{"formula": "C₂H₂* → CHC* + H* on Rh(100)", "xc": "harmonic transition-state theory on rev-vdW-DF2", "remark": "this method missed its lab check on barriers", "log10 of the forward rate constant in s⁻¹ at 200 °C": 6.3, "log10 of the forward rate constant in s⁻¹ at 300 °C": 7.5, "log10 of the forward rate constant in s⁻¹ at 400 °C": 8.4, "log10 k_b (s⁻¹ per site, unit coverages) at 300 °C": 6.8, "log10 γ at 300 °C, γ = reaction probability per gas-surface collision": 0.0}